Within HSE12s, ordered BaSn0.75Ge2.25 in Cm, monoclinic is found to have a density of states within about 0.4 eV of the Fermi level of 0.368 states/eV per atom.